First-principles data

Task: estimate the DFT-PBEsol result for In_Sn in Mg9GaSn2 [No. 123] (on 1 of 8 sublattice sites).
Answer: substitution energy 0.30 eV

Task: estimate the hybrid DFT (HSE06) result for Cl_Se in Hf4SnC2Se [No. 187] (on 1 of 4 sublattice sites) (remark: doubtful).
Answer: substitution energy 0.98 eV

Task: estimate the hybrid DFT (HSE06) result for Sb_Si in Sc5Si2Bi [No. 69] (on 1 of 8 sublattice sites).
Answer: substitution energy -0.07 eV

Task: estimate the r2SCAN+rVV10 result for Ti_Mo in 2H-MoTe2 (on 1 of 8 sublattice sites).
Answer: substitution energy -0.62 eV

Task: estimate the r2SCAN+SOC result for Pb_Ti (8-fold site) in D88 Ti5Si3 (on 1 of 30 sublattice sites) (remark: doubtful: it includes the strain energy of another functional's geometry).
Answer: substitution energy 4.53 eV

Task: estimate the DFT-PBEsol result for Ag substituting for Sc in NiAs-type ScTe [P63/mmc] (1 in 18) (remark: doubtful).
Answer: substitution energy 1.70 eV

Task: estimate the DFT (r2SCAN) result for Cu substituting for Al in Ni5Al2Ge [C2/m] (1 in 8).
Answer: substitution energy 0.82 eV

Q: What does hybrid DFT (HSE06) give for Mg_Ca in CaRhGe3 [No. 107] (on 1 of 5 sublattice sites)?
A: The substitution energy is 2.06 eV.

Q: What does hybrid DFT (HSE06) give for N substituting for O (site 2 of 3) in Sr3Cu2O5 [Immm] (1 in 25) (remark: doubtful: it includes the strain energy of another functional's geometry)?
A: The substitution energy is 4.73 eV.

Task: estimate the r2SCAN+D3(BJ) result for Sb_S (site 1 of 7) in ordered TaSnS3.5Se0.5 [No. 156] (on 1 of 28 sublattice sites).
Answer: substitution energy 2.42 eV

Q: What does BEEF-vdW give for Zn_Pd (next to 2 Mg, 4 Mn and 6 Pd) in MgMn2Pd5 [No. 12] (on 1 of 20 sublattice sites) (remark: doubtful: it includes the strain energy of another functional's geometry)?
A: The substitution energy is 0.23 eV.

Task: estimate the DFT (r2SCAN) result for K_La in LaYIn6 [No. 123] (on 1 of 4 sublattice sites).
Answer: substitution energy 2.42 eV

Q: What does DFT (r2SCAN) give for Ta substituting for Mo in Ti3MoSi4 [Pmmm] (1 in 4)?
A: The substitution energy is -0.27 eV.

Q: What does hybrid DFT (HSE06) give for Ta_V (site 2 of 3) in V5S8 [No. 12] (on 1 of 10 sublattice sites) (remark: doubtful: it includes the strain energy of another functional's geometry)?
A: The substitution energy is -2.61 eV.

Q: What does SOGGA give for Bi substituting for Ge (next to 4 Si) in SiGe [P-4m2] (1 in 32) (remark: doubtful: it includes the strain energy of another functional's geometry)?
A: The substitution energy is 1.35 eV.

Q: What does optPBE-vdW give for Pt_Ru in RuNi3Al4 [No. 65] (on 1 of 4 sublattice sites)?
A: The substitution energy is -0.40 eV.

Q: What does hybrid DFT (HSE06) give for Lu_Zr (6-fold site) in hexagonal ZrO (on 1 of 18 sublattice sites) (remark: doubtful: it includes the strain energy of another functional's geometry)?
A: The substitution energy is -0.13 eV.

Q: What does MS-PBEl give for Pb_In (site 2 of 2) in In2Al4N5As [No. 156] (on 1 of 8 sublattice sites) (remark: doubtful: it includes the strain energy of another functional's geometry)?
A: The substitution energy is 2.29 eV.

Task: estimate the PET-OMat-S (machine-learned potential) result for Zn substituting for Pd (12-fold site) in Pd5InSb [P4/mmm] (1 in 20).
Answer: substitution energy 0.29 eV

Task: estimate the DFT (r2SCAN) result for Bi_Ge in pyrite-type GeN2 [No. 205] (on 1 of 8 sublattice sites).
Answer: substitution energy 5.09 eV

Task: estimate the DFT (r2SCAN) result for As_N (site 2 of 5) in AlN [No. 160] (on 1 of 35 sublattice sites) (remark: doubtful: two programs disagree under PBEsol).
Answer: substitution energy 5.45 eV

Q: What does MACE-MPA-0 (machine-learned potential) give for Zn_Mg in MgPt2 [No. 141] (on 1 of 8 sublattice sites)?
A: The substitution energy is 0.79 eV.

Task: estimate the r2SCAN+SOC result for Cu_Au in WPt6Au [No. 123] (on 1 of 4 sublattice sites) (remark: doubtful: it includes the strain energy of another functional's geometry).
Answer: substitution energy -0.43 eV

Task: estimate the DFT (r2SCAN) result for Fe_In in wolframite-type InVO4 (on 1 of 4 sublattice sites).
Answer: substitution energy 0.75 eV